Simulation summary

Formula & System & Theory & Remark & Result \\
\hline
methylated amorphous SiO$_2$ with 2.8 × 10¹⁴ Si-CH$_3$/cm² and 1.4 × 10¹⁴ OH/cm² (SiOCH model) & reaction C-H* + RuO4 → C-(RuO4·H)* at a full inhibitor layer of HCOOH (bound by HCOOH + OH* → CHO2* + H2O; 1.4 per nm²), 1.45 nm² supercell & optB88-vdW//r2SCAN+rVV10 & not checked against measurements; one patch of a glass that a learned potential made; the slab may have a lower form & transition-state energy (relative to the separated reactants) 0.71 eV; activation barrier (from the adsorbed state) 1.34 eV; shift of the transition-state energy by the inhibitor (inhibited less uninhibited surface, each at its best site) 0.03 eV; reaction energy (from the separated reactants to the adsorbed products) -1.10 eV \\
amorphous Si$_3$N$_4$ surface with 4.3 NH$_2$ nm⁻² and 4.3 NH nm⁻² & reaction Mo(CO)6 → MoC6O6(NH2)* (in which the surface's Si-N bond parts, with what it took from the surface in brackets) at a full inhibitor layer of methanesulfonic acid (bound by MeSO3H + NH2* → CH3SO3* + NH3; 3.4 per nm²), less one molecule per cell,, 1.16 nm² supercell & rev-vdW-DF2//r2SCAN+rVV10 & not checked against measurements; its edge-sharing tetrahedra may be unusually reactive; one patch of a glass that a learned potential made; the slab has a lower form & transition-state energy (relative to the separated reactants) 1.54 eV; activation barrier (from the adsorbed state) 2.12 eV; shift of the transition-state energy by the inhibitor (inhibited less uninhibited surface, each at its best site) 0.50 eV; reaction energy (from the separated reactants to the adsorbed products) 0.51 eV \\
clean W(110) & reaction MoCp2H2 → C10H11Mo* + H* (by C-H scission; MoCp2H2 = bis(cyclopentadienyl)dihydridomolybdenum) at a full inhibitor layer of acetylacetone (enol) (bound by Hacac → C5H7O2* + ½ H2; 2.7 per nm²), 1.48 nm² supercell & rev-vdW-DF2//r2SCAN+rVV10 & not checked against measurements; the inhibitors move aside, over an unknown barrier & transition-state energy (relative to the separated reactants) 2.22 eV; activation barrier (from the adsorbed state) 2.70 eV; reaction energy (from the separated reactants to the adsorbed products) 1.60 eV \\
a-Al$_2$O$_3$ with a surface OH coverage of 7.2 per nm² & reaction [C6H6N]* + MoCp2H2 → H* + [C6H6N]MoH(C5H5)2 (MoCp2H2 = bis(cyclopentadienyl)dihydridomolybdenum) at a full inhibitor layer of aniline (bound by aniline + OH* → C6H6N* + H2O; 4.5 per nm²), less one molecule per cell,, 1.11 nm² supercell & r2SCAN+rVV10 & not checked against measurements; from a constrained structure, not a true saddle; one patch of a glass that a learned potential made; the slab has a lower form & transition-state energy (relative to the separated reactants) 2.43 eV; activation barrier (from the adsorbed state) 3.11 eV \\
bare Ru(0001) & reaction Hf(NMe2)4 → C8H23HfN4* + H* (by C-H scission; Hf(NMe2)4 = tetrakis(dimethylamido)hafnium) at a full inhibitor layer of iodoethane (bound by EtI → C2H4* + I* + ½ H2; 2.5 per nm²), 1.57 nm² cell & optB88-vdW//r2SCAN+rVV10 & not checked against measurements & transition-state energy (relative to the separated reactants) -0.22 eV; activation barrier (from the adsorbed state) 0.85 eV; shift of the transition-state energy by the inhibitor (inhibited less uninhibited surface, each at its best site) 2.51 eV; reaction energy (from the separated reactants to the adsorbed products) -0.43 eV \\
amorphous HfO2 with 6.7 OH per nm² & reaction BCl3 → BCl2* + Cl*, 1.19 nm² cell & ωB97M-V//r2SCAN+rVV10 & r2SCAN+rVV10 missed its lab check on barriers; one patch of a glass that a learned potential made; other bonds change too & transition-state energy (relative to the separated reactants) -2.12 eV \\
clean (100)-oriented TiN surface & reaction [C4H9S]* + RuCp2 → C5H5* + [C4H9S]Ru(C5H5) (RuCp2 = bis(cyclopentadienyl)ruthenium) at a full inhibitor layer of butanethiol (bound by BuSH → C4H9S* + ½ H2; 5.6 per nm²), less one molecule per cell,, 1.78 nm² supercell & rev-vdW-DF2//r2SCAN+rVV10 & not checked against measurements; from a constrained structure, not a true saddle; the reference layer relaxed to a lower form & transition-state energy (relative to the separated reactants) 4.26 eV; activation barrier (from the adsorbed state) 4.72 eV \\